According to DFT (LDA), LuCo3B2 (P6/mmm) (remark: doubtful: it includes the strain energy of another functional's geometry) has a ΔH_f of -0.61 eV per atom.
At the optB88-vdW level, hexagonal LiCl (No. 186) shows a softest optical mode frequency at q = 0 (negative if unstable) of 70.79 cm-1.